Calculated properties

- rhombohedral ordered Si0.5Ge0.1Sn0.4 (R3m, No. 160), at p = 4 GPa: r2SCAN unit-cell edge length a 4.117 Å, c 50.35 Å, density 4.637 g/cc, avg. NN distance rNN 2.413 Å, shortest Sn nearest-neighbour distance 2.536 Å, first-shell Sn bond distance (max.) 2.774 Å
- ZnSiO3 ilmenite: HSE06 unit-cell edge length a 4.744 Å, c 13.81 Å, density 5.236 g/cc, avg. NN distance rNN 1.811 Å, average distance from Si to its 6 nearest neighbors 1.788 Å [experimental value: a = 4.746, c = 13.757 Å (ilmenite), density = 5.253 g/cm³ (ilmenite, X-ray density, powder X-ray diffraction)]